DFT results

compound; space group; system; functional; remark; result
Ba3Al2Si2; Immm; (010) surface, 10.2 Å film; r²SCAN; -; mean density of states in a window of roughly ±0.2 eV centred on EF 0.639 states/eV per atom
Fe (iron); Fm-3m; -; GGA-PBE; -; "mean density of states in a window of roughly ±0.2 eV centred on EF 1.479 states/eV per atom; avg. Fermi velocity vF 3.735 10⁵ m/s; spin polarization near the Fermi level 15.48 %"
211 MAX phase Zr2AlC; -; -; DFT-LDA; -; mean density of states in a window of roughly ±0.2 eV centred on EF 0.346 states/eV per atom
PtNiSi2; -; (010) film, about 12 Å thick (on the ordered crystal's own axes), with Co for the outermost Pt; GGA-PBE; -; mean density of states in a window of roughly ±0.2 eV centred on EF 0.439 states/eV per atom
CaV2As2; P-3m1; (11-20) surface, 5.9 Å film; GGA-PBEsol; -; mean density of states in a window of roughly ±0.2 eV centred on EF 0.692 states/eV per atom
AgAl; R-3m; (11-20) surface, 10.2 Å film; GGA-PBE; -; mean density of states in a window of roughly ±0.2 eV centred on EF 0.383 states/eV per atom
zinc-blende GaBi; F-43m; -; r²SCAN; -; mean density of states in a window of roughly ±0.2 eV centred on EF 0.063 states/eV per atom
O1-cobalt dioxide; P-3m1; 2D slab, 4 layers; LDA (VWN); -; "mean density of states in a window of roughly ±0.2 eV centred on EF 0.893 states/eV per atom; spin polarization near the Fermi level -43.26 %; highest spin magnetic moment among all atomic sites 0.598 Bohr magnetons"
HfTaSi2; R-3m; (11-20) surface, 5.5 Å film; GGA-PBEsol; -; mean density of states in a window of roughly ±0.2 eV centred on EF 0.686 states/eV per atom
Fe2Co4Ni; C2/m; (100) surface, 9.9 Å film; GGA-PBEsol; -; "mean density of states in a window of roughly ±0.2 eV centred on EF 1.093 states/eV per atom; spin polarization near the Fermi level -66.02 %; highest spin magnetic moment among all atomic sites 2.641 Bohr magnetons"
InGaBi2; R-3m; -; GGA-PBE; -; "mean density of states in a window of roughly ±0.2 eV centred on EF 0.631 states/eV per atom; avg. Fermi velocity vF 9.124 10⁵ m/s"
W2Mo5; C2/m; -; GGA-PBE; -; mean density of states in a window of roughly ±0.2 eV centred on EF 0.598 states/eV per atom
ZrNbN2; P-6m2; (11-20) surface, 7.6 Å film; AM05; -; mean density of states in a window of roughly ±0.2 eV centred on EF 0.640 states/eV per atom
NiAs-type nickel antimonide; -; (10-10) surface, 13.8 Å film; GGA-PBE; -; mean density of states in a window of roughly ±0.2 eV centred on EF 0.640 states/eV per atom
TiNbSi4; F222; (110) surface, 8.3 Å film; r2SCAN+SOC; -; mean density of states in a window of roughly ±0.2 eV centred on EF 0.414 states/eV per atom
WMoC; P2_12_12; (001) surface, 18.1 Å film; GGA-PBEsol; -; mean density of states in a window of roughly ±0.2 eV centred on EF 0.582 states/eV per atom
HfMoN2; P-6m2; (11-20) surface, 8.8 Å film; GGA-PBEsol; -; mean density of states in a window of roughly ±0.2 eV centred on EF 0.444 states/eV per atom
LiCd; -; (111) surface slab, about 8 Å thick, with In for the outermost Cd; GGA-PBEsol; -; mean density of states in a window of roughly ±0.2 eV centred on EF 0.434 states/eV per atom
hexagonal diamond tin; P6_3/mmc; (0001) surface, 15.4 Å film, hydrogen-capped; RPBE; doubtful; mean density of states in a window of roughly ±0.2 eV centred on EF 0.022 states/eV per atom
CrB (chromium monoboride); Cmcm; -; GGA-PBEsol; -; "mean density of states in a window of roughly ±0.2 eV centred on EF 0.673 states/eV per atom; avg. Fermi velocity vF 3.388 10⁵ m/s"
HfWN2; P-6m2; (11-20) surface, 7.3 Å film; DFT-LDA; -; mean density of states in a window of roughly ±0.2 eV centred on EF 0.294 states/eV per atom
RuGe2; -; (111) surface slab, about 14 Å thick, with Ag for the outermost Ge; DFT-LDA; -; mean density of states in a window of roughly ±0.2 eV centred on EF 0.451 states/eV per atom
HfPdSi; -; (001) film, about 11 Å thick, with Ta for the outermost Si; GGA-PBEsol; -; mean density of states in a window of roughly ±0.2 eV centred on EF 0.876 states/eV per atom
Li4RhH4; I4/m; -; DFT-LDA; -; mean density of states in a window of roughly ±0.2 eV centred on EF 0.137 states/eV per atom